DFT results

compound  case  method  remark  energy of the transition state relative to the gas-phase reactant [eV]
reaction MoO2(acac)2* → MoO(acac)2* + O* on Mo(321) precovered with 5.4 CH3 per nm²  1.67 nm² cell, acac: acetylacetonate  RPBE//rev-vdW-DF2  the barrier may be far too high, as the path may not begin at the reactant's lowest pose; the layer rearranges into a higher form than its reference, and a lower one may exist; the search may have missed a lower arrangement of the layer  0.85
reaction Ru(PhEt)(chd)* → Ru(chd)* + PhEt* on Ru(0001) precovered with 7.5 CO per nm²  1.59 nm² cell, PhEt: ethylbenzene, chd: 1,3-cyclohexadiene  RPBE//rev-vdW-DF2  any barrier to entering the layer is left out; DFT didn't follow the whole path; the saddle is mainly another motion than the bond's breaking  3.38
the reaction N2H4* → 2 NH2* on Rh(111) precovered with 1.9 (MeCp) per nm²  1.57 nm² cell  optB88-vdW//rev-vdW-DF2  the same calculation in rev-vdW-DF2 missed its lab check on clean surfaces' barriers; any barrier to entering the layer is left out  -0.81